{"compound": "4H-SiC", "system": "substitutional gallium on the silicon site, 4H polytype, charge 0, spin 1/2, on the hexagonal site of Si, about C1 symmetry, nucleus: C with 4 Si at 1.89 to 1.90 Å, 6.05 Å from the atom with the most spin", "method": "hybrid DFT (HSE06)", "isotropic ¹³C hyperfine coupling constant [MHz]": 5.92, "b(¹³C) (where A∥ = a + 2b) [MHz]": 7.53, "∫(ρ↑ − ρ↓) dV over the atom's Voronoi cell [electrons]": 0.066, "integrated s spin density inside the atomic PAW sphere [electrons]": 0.002, "atomic p spin population ρp (PAW sphere) [electrons]": 0.042}